* boron nitride (BN) [F4̄3m, no. 216], Bᵢ, charge +3, Td symmetry, atom: the defect's B, with 4 N and 6 B as neighbours: r2SCAN single-atom (Einstein) wavenumber (stiffest axis, with all other atoms held) 811 cm-1, single-atom (Einstein) wavenumber (middle axis, with all other atoms held) 805 cm-1, single-atom (Einstein) wavenumber (softest axis, with all other atoms held) 799 cm-1
* 4H-silicon carbide, Cᵢ-Cᵢ associate, 4H polytype, charge +1, Cs symmetry, atom: the other of the defect's two C, with 2 C and 2 Si as neighbours: r2SCAN single-atom (Einstein) wavenumber (stiffest axis, with all other atoms held) 1182 cm-1, single-atom (Einstein) wavenumber (middle axis, with all other atoms held) 1031 cm-1, single-atom (Einstein) wavenumber (softest axis, with all other atoms held) 436 cm-1